DFT-r2SCAN gives LaMg2MnN4 in Pmn21 a bulk over shear modulus of 2.84, a longitudinal sound speed of 6.34 km/s, a transverse sound speed of 3.10 km/s, a mean sound speed of 3.49 km/s, a Debye temperature of 433 K and a minimum lattice thermal conductivity of 1.2 W/(m K).
r2SCAN+rVV10 gives C6H10INO2 in P-1 a bulk over shear modulus of 1.93, a longitudinal sound speed of 3.08 km/s, a transverse sound speed of 1.71 km/s, a mean sound speed of 1.90 km/s, a Debye temperature of 264 K and a minimum lattice thermal conductivity of 0.79 W/(m K).
DFT-r2SCAN predicts that TlCaP3O9 in P-6c2 has a bulk over shear modulus of 2.60, a longitudinal sound speed of 4.56 km/s, a transverse sound speed of 2.30 km/s, a mean sound speed of 2.58 km/s, a Debye temperature of 308 K and a minimum lattice thermal conductivity of 0.82 W/(m K).
r2SCAN+rVV10 predicts that C16H38Br2N2O2 in P-1 has a bulk over shear modulus of 2.81, a longitudinal sound speed of 3.66 km/s, a transverse sound speed of 1.80 km/s, a mean sound speed of 2.02 km/s, a Debye temperature of 297 K and a minimum lattice thermal conductivity of 0.99 W/(m K).